r2SCAN predicts that the (11-1) surface of LuCu2O4 (C2/c) (ending in O over O and 3 Cu) has a workfunction of 6.5 eV.
r2SCAN+rVV10 gives Zn3Si4O10(OH)2 (#2) an exfoliation energy per unit area of 15.9 meV/Å², an energy per atom required to isolate a layer from the bulk of 18 meV atom⁻¹, an ionization potential of the 2D sheet of 7.54 eV, a monolayer electron affinity χ of 2.95 eV and a vertical distance between the top and bottom atoms of a layer of 6.57 Å.